First-principles data

The metal atom (of those within 4 Å) whose 1s level changes most at interstitial H (charge +1) in amorphous multicomponent oxide with In, Ga and Zn cations in a mole ratio of 2:2:1 was studied in r2SCAN ΔSCF (remark: not checked against measurements; a learned potential made the glass; without the cell's charged background, about 0.2 eV higher per unit of positive charge; some sites include a lasting rearrangement of the glass), where its avg. ΔBE(Zn 2p) (11 Zn sites, vs. mean Zn BE of the defect-free film) equals 0.16 eV and its lowest Zn 2p binding energy shift among 11 Zn sites with respect to the Zn average in the defect-free film equals -0.27 eV.

The band of the less bonded N-H stretch of hydrogen-bonded NH2 bonded to Al (one mode per cell) at the reacting site after the step N-H* + HfCl4 → N-HfCl3* + HCl on AlN(10-10) surface with each top-layer Al capped by one NH2 and each top-layer N by one H (cell area 0.9 nm²) was studied in HSE06-D3(BJ) (remark: not checked against measurements; this method's intensities are noisy here, and weak ones by twofold or more; the product may have lower forms), where its IR intensity per cell with the field normal to the surface equals 0.3 km/mol.